1. In2HgTe4 (P-42c, #112), temperature: 600, bands: hse06, carriers: holes, doping: 19: strained cells' stresses (r2SCAN+rVV10) longitudinal modulus, as AMSET was given it 52 GPa
2. NiBaC2 (P4_1, #76), temperature: 600, bands: hse06, carriers: electrons, doping: 19: strained cells' stresses (r2SCAN+rVV10) longitudinal modulus, as AMSET was given it 158 GPa
3. Cd4SbP3 (Pc, #7), temperature: 600, bands: hse06, carriers: holes, doping: 19: strained cells' stresses (r2SCAN+rVV10) longitudinal modulus, as AMSET was given it 101 GPa